First-principles data

formula	symmetry	method	average distance between Ba and its 5 nearest neighbours [Å]	average distance between Sr and its 5 nearest neighbours [Å]
Ba2SrIrO6	No. 12	HSE06	2.770	2.410